crystal; case; functional; result
first intermediate in the aqueous cleavage of the Sn-O bond of SnF3-OSi(OH)3 (a cluster model of a silicate of Sn) by H3PO4; "3 further explicit waters, etchant at 1 mol/L, a path on which the metal first binds the new group; at this point: with the bond whole and a new group other than water on the metal"; B3LYP-D4/C-PCM; Sn-O distance (bond to the leaving group) 2.003 Å
first transition state of Sn-O bond breaking in the aqueous etching of SnO2 by H3PO4 (modeled with the Sn(OH)F2-OSn(OH)3 cluster); "3 further explicit waters, etchant at 1 mol/L, a path on which the metal first binds the new group; at this point: Sn-O forms"; B3LYP-D4/C-PCM; "Sn-O distance (bond to the leaving group) 2.070 Å; magnitude of the imaginary frequency 70 cm-1; Sn-O distance (forming bond) 2.982 Å; angle between the forming bond and the bond to the leaving group 72 degrees"